Calculations on Cr<sub>Fe</sub> in Fe<sub>2</sub>CoZn intermetallic (space group P4/mmm) (doped with 25% chromium) with DFT-PBE yield a density of states within about 0.4 eV of the Fermi level of 1.090 states/eV per atom, a spin polarisation near the Fermi level of 4.89 %, a net spin moment of the cell of 10.96 μB and a largest spin moment on one atom of 2.499 μB. Calculations on In<sub>2</sub>Ga<sub>3</sub>PAs<sub>4</sub> (space group I-4m2) with PET-OMat-S (machine-learned potential) yield a lowest optical phonon at the zone centre (negative if imaginary) of 48.70 cm⁻¹.